Simulation summary

At the HSE06 level, a Cu_i center in zinc blende Ge0.5Si0.5 (modeled as ordered, charge state q = +1) (remark: its small supercell probably lowers the symmetry) shows a Cu–Si distance to the 4 nearest Si neighbors of 2.47 Å, a radial force constant kr between Cu and each of its 4 nearest Si neighbours of 2.5 eV/Å², a Cu–Ge distance to the 6 nearest Ge neighbors of 2.80 Å and a radial force constant kr between Cu and each of its 6 nearest Ge neighbours of 0.9 eV/Å².